Computed values

r2SCAN meta-GGA predicts that AlMoV14 [P4/mmm] has a mean Bader atomic volume of vanadium of 13.0 Å^3, a mean Bader atomic volume of molybdenum of 18.8 Å^3 and a mean Bader atomic volume of aluminum of 15.4 Å^3. r2SCAN meta-GGA predicts that thiospinel CuFeRh4S8 has a net magnetization of 0.00 μB per atom.